First-principles data

[r2SCAN+rVV10] bare β-Si3N4(0001), reaction SiH(NMe2)3 → SiH(NMe2)2* + NMe2* (dissociative adsorption), 1.50 nm² cell (remark: charges from the smooth valence density): total Bader charge of the atoms that came from the gas (at the transition state) = 0.06 e, total Bader charge of the atoms that came from the gas (with the products adsorbed) = 0.05 e